DFT results

At the revPBE0 level, P(O) (site 1 of 2) in rhombohedral nickel iron tantalum oxide Ni2FeTaO6 in R3, #146 (1 of 24 replaced) shows a calculated electronic gap between occupied and empty levels of 2.203 eV, a total spin magnetic moment of the cell of 19 μB and a largest local magnetic moment (spin contribution) of 4.121 μB. According to HSE06, Mg substituting for Pt in half-Heusler TiPtGe in F-43m (1 in 8) has a calculated electronic gap between occupied and empty levels of 0.000 eV, a total spin magnetic moment of the cell of 2 μB and a largest local magnetic moment (spin contribution) of 0.521 μB. At the HSE06 level, rhombohedral ordered Cd0.25Hg0.75Se0.75Te0.25 in R3m, #160 shows a calculated electronic gap between occupied and empty levels of 0.168 eV. According to PBE0, Mn(Cu) (site 2 of 2) in orthorhombic rubidium copper titanium telluride Rb2Cu2TiTe4 in C222, #21 (1 of 8 replaced) has a calculated electronic gap between occupied and empty levels of 0.981 eV, a total spin magnetic moment of the cell of 4 μB and a largest local magnetic moment (spin contribution) of 4.377 μB. According to HSE06, Ge(As) in tetragonal Ga4NPAs2 in P-4m2, #115 (1 of 8 replaced) has a calculated electronic gap between occupied and empty levels of 0.000 eV. At the HSE06 level, Ni(B) in tetragonal Mg3BN3 in P4/mmm, #123 (1 of 4 replaced) shows a calculated electronic gap between occupied and empty levels of 0.000 eV, a total spin magnetic moment of the cell of 1 μB and a largest local magnetic moment (spin contribution) of 1.256 μB. According to HSE06, I(Se) (next to 1 Cd, 2 Pb and 3 Sn) in monoclinic lead cadmium tin selenide PbCdSn2Se4 in P2/m, #10 (1 of 16 replaced) has a calculated electronic gap between occupied and empty levels of 0.000 eV. According to LDA+U, Cu(Cd) in tetragonal Cd2OSe in I-42d, #122 (1 of 16 replaced) has a calculated electronic gap between occupied and empty levels of 0.000 eV.